{"compound": "AgInSe2", "space_group": "R-3m, rhombohedral", "method": "LDA", "density of states within about 0.2 eV of the Fermi energy [states/eV per atom]": 0.334, "average Fermi velocity [10⁵ m/s]": 4.809, "energy relative to the I-42d phase [meV per atom]": -2.95}
{"compound": "MnCoNi6", "space_group": "P4/mmm, tetragonal", "system": "+1.5% [001] uniaxial strain", "method": "PBE", "density of states within about 0.2 eV of the Fermi energy [states/eV per atom]": 1.153, "degree of spin polarisation around E_F [%]": -65.91, "maximum local spin moment [Bohr magnetons]": 3.381, "total energy per atom referenced to zero strain [meV per atom]": 1.328, "axial stress under uniaxial loading (tensile positive) [GPa]": 2.357}
{"compound": "rock-salt AlAs", "method": "PBE", "density of states within about 0.2 eV of the Fermi energy [states/eV per atom]": 0.418, "average Fermi velocity [10⁵ m/s]": 7.356}
{"compound": "Fe4Co3Ni", "space_group": "I4/mmm, tetragonal", "method": "r2SCAN", "density of states within about 0.2 eV of the Fermi energy [states/eV per atom]": 0.814, "degree of spin polarisation around E_F [%]": -66.84, "maximum local spin moment [Bohr magnetons]": 3.107}
{"compound": "ordered Hf0.5Zr0.5C", "space_group": "P4/mmm, tetragonal", "system": "+1% [001] uniaxial strain", "method": "r2SCAN", "density of states within about 0.2 eV of the Fermi energy [states/eV per atom]": 0.119}
{"compound": "GePb3", "space_group": "P-4m2", "system": "at 3 GPa", "method": "PBEsol", "density of states within about 0.2 eV of the Fermi energy [states/eV per atom]": 0.213}
{"compound": "CaY2CrO6", "space_group": "R-3, rhombohedral", "method": "LAK", "density of states within about 0.2 eV of the Fermi energy [states/eV per atom]": 0.517, "degree of spin polarisation around E_F [%]": 100, "maximum local spin moment [Bohr magnetons]": 2.115}
{"compound": "Fe3Co2Pt", "space_group": "P4/mmm, tetragonal", "method": "PBE", "density of states within about 0.2 eV of the Fermi energy [states/eV per atom]": 0.666, "degree of spin polarisation around E_F [%]": -54.73, "maximum local spin moment [Bohr magnetons]": 2.838}
{"compound": "ordered Nb0.75Ta0.25C", "space_group": "R-3m, rhombohedral", "method": "PBE", "density of states within about 0.2 eV of the Fermi energy [states/eV per atom]": 0.381}
{"compound": "CoCu3", "space_group": "Pmm2, orthorhombic", "method": "PBEsol", "density of states within about 0.2 eV of the Fermi energy [states/eV per atom]": 0.838, "degree of spin polarisation around E_F [%]": -55.10, "arithmetic mean of the Voigt and Reuss shear moduli [GPa]": 65.82, "Young's modulus (Voigt–Reuss–Hill average) [GPa]": 175.9, "maximum local spin moment [Bohr magnetons]": 1.413, "direction-averaged ω_p [eV]": 5.978}
{"compound": "WAs2", "space_group": "C2/m, monoclinic", "system": "-2.4% biaxial strain in (010), no Poisson relaxation", "method": "r2SCAN", "density of states within about 0.2 eV of the Fermi energy [states/eV per atom]": 0.359}
{"compound": "WZn3", "space_group": "Pm-3m", "method": "r2SCAN", "density of states within about 0.2 eV of the Fermi energy [states/eV per atom]": 0.203, "average Fermi velocity [10⁵ m/s]": 6.324}
{"compound": "TiNiSi4", "space_group": "R-3m, rhombohedral", "system": "+1% [11-20] uniaxial strain", "method": "PBEsol", "density of states within about 0.2 eV of the Fermi energy [states/eV per atom]": 0.344, "total energy per atom referenced to zero strain [meV per atom]": 0.721, "axial stress under uniaxial loading (tensile positive) [GPa]": 1.550}
{"compound": "ordered Hf0.5Ti0.5Si", "space_group": "Cmmm, orthorhombic", "method": "PBE", "density of states within about 0.2 eV of the Fermi energy [states/eV per atom]": 0.533}
{"compound": "Ca2NbSnO6", "space_group": "P4/mmm, tetragonal", "method": "PBEsol", "density of states within about 0.2 eV of the Fermi energy [states/eV per atom]": 0.335}
{"compound": "Nb", "system": "4 GPa", "method": "LAK", "density of states within about 0.2 eV of the Fermi energy [states/eV per atom]": 1.485, "average Fermi velocity [10⁵ m/s]": 5.623}